When F on O's site next to Lu on Hf's site in monoclinic HfO2 (P21/c) (charge 0, on the O site with 3 Hf at 2.04 to 2.14 Å, atom: Hf with 6 O at 2.03 to 2.22 Å and 1 F at 2.11 Å, 2.1 Å from the defect) is calculated with r2SCAN, the ground-state partial charge on hafnium from Bader analysis is 2.66 e and the Δq_Bader(Hf) relative to the pristine bulk is 0.00 e. When an extra Hf atom in hydrogenated amorphous silicon nitride (SiN:H) with 20% H (charge +4, mean over cells' lowest sites) is calculated with r2SCAN (remark: the glass is a bond-switching model), the QTAIM charge of Hf is 2.50 e and the net spin moment is 0.0 μ_B. When Hf interstitial in a-Ta₅₀N₃₂O₁₈ (atom relaxed after insertion at the largest voids, unweighted mean over sites) is calculated with r2SCAN (remark: a learned potential made the glass), the net Bader charge on Hf in the relaxed resting position is 2.08 e, the V_B(Hf), relaxed site is 12.2 Å^3, the m_Hf at the local minimum is 0 μ_B and the separation of the hafnium atom from its closest neighbor in the relaxed state is 2.06 Å.